Computed values

Calculations on a recoiling S atom in WS2 (2H polytype, bonded to 3 W, 150-atom supercell at 0 K, r2SCAN+rVV10 lattice, recoil along [-0.11 -0.89 1 -0.55], 104° off a bond direction, passing 1.1 Å from the S atom 4.7 Å ahead) with r2SCAN molecular dynamics yield a maximum displacement of the primary knock-on atom after a recoil of 17.2 eV of 5.57 Å.